•C≡Si_3 centre near the polar-face 4H-SiC/SiO2 interface, 0.8 Å into the 4H-SiC from interface 2, the C face, (000-1), of 4H-SiC against SiO2, total charge 0, reaction: C-H → bare C + H in a nearby bond | HISS + transition-state theory with a kT/h prefactor (remark: one path at one site in one model; the same calculation in HSE06 missed its lab check) | log10 of the zero-point-corrected forward rate per second (at 125 °C): -36.4 | log10 of the zero-point-corrected forward rate per second (at 400 °C): -16.0 | log10 of the zero-point-corrected reverse rate per second (at 125 °C): 10.3 | log10 of the zero-point-corrected reverse rate per second (at 400 °C): 11.6
O vacancy close to the SiO2/Al0.25Ga0.75N interface for the two polar orientations of Al0.25Ga0.75N, 5.9 Å into the amorphous SiO2 from interface 1, the metal face, (0001), of Al0.25Ga0.75N against SiO2, total charge 0, reaction: among the atoms of Si-Si + H2, a step that breaks H-H and forms Si-H and Si-H | HISS + transition-state theory with a kT/h prefactor (remark: one path at one site in one model; a more direct path may be much lower; may include a change elsewhere in the stack; the reactants have a lower arrangement; not checked against measurements) | log10 of the zero-point-corrected forward rate per second (at 125 °C): -7.2 | log10 of the zero-point-corrected forward rate per second (at 400 °C): 1.2
SiO2 on Si(001), Si dangling bond (backed by three Si, a centre of the Pb family) near the interface, 0.9 Å into the Si from interface 1, total charge 0, reaction: Si-Cl + H2O → Si-OH + HCl | HSE06 + transition-state theory with a kT/h prefactor (remark: one path at one site in one model; more than one step, with one saddle converged; not checked against measurements) | log10 of the zero-point-corrected forward rate per second (at 125 °C): -5.9 | log10 of the zero-point-corrected forward rate per second (at 400 °C): 2.0
Ge dangling bond bonded to two O atoms and one Ge atom near the interface between GeO2 and Ge(001) in model 2, 1.1 Å into the amorphous GeO2 from interface 1, total charge 0, reaction: Ge-H + HF → Ge-F + H2 | r2SCAN + transition-state theory with a kT/h prefactor (remark: one path at one site in one model; not checked against measurements) | log10 of the zero-point-corrected forward rate per second (at 125 °C): -5.3 | log10 of the zero-point-corrected forward rate per second (at 400 °C): 2.4 | log10 of the zero-point-corrected reverse rate per second (at 125 °C): -2.2 | log10 of the zero-point-corrected reverse rate per second (at 400 °C): 4.2
an O vacancy near the interface of Al-doped HfO2/SiO2 on Si(001), 0.8 Å into the amorphous SiO2 from interface 2, the first interface of SiO2 with HfO2, total charge +1, reaction: among the atoms of Si-H-Si, a step that breaks Si-H, O-Si and Hf-O and forms Si-Si, O-Hf, O-Hf, O-H, O-Hf and O-Al | HISS + transition-state theory with a kT/h prefactor (remark: one path at one site in one model; a more direct path may be much lower; an end point may not be fully relaxed; may include a change elsewhere in the stack; the start differs between HSE06 and r2SCAN; not checked against measurements) | log10 of the zero-point-corrected forward rate per second (at 125 °C): -25.4 | log10 of the zero-point-corrected forward rate per second (at 400 °C): -9.5